Calculated properties

N on O's site in amorphous InGaZnO4 (cooled at 3 K/ps), at an O site originally bonded to Zn at 1.99 Å, In at 2.03 Å, In at 2.05 Å
functional: HSE06 (relaxed in HSE06)
remark: a learned potential made the glass; not checked against measurements, and a related check on crystals missed; the RPA puts such levels lower in energy; one site in one model
(+1/-1) level's depth below the conduction band minimum: 1.01 eV

α-quartz SiO2 [P3221], interstitial Li, charge 0, spin 1/2, about C1 symmetry
functional: DD-PBE0 on HSE06 geometries
remark: this charge is never the stable one; its structure isn't quite that of the measured centre
integrated spin density summed over all Li sites: 0.01 electrons
integrated spin density summed over all O sites: 0.43 electrons
integrated spin density summed over all Si sites: 0.56 electrons